Simulation summary

NaTm(SO4)2 in P2_1/m by r2SCAN => ΔEf -2.25 eV atom⁻¹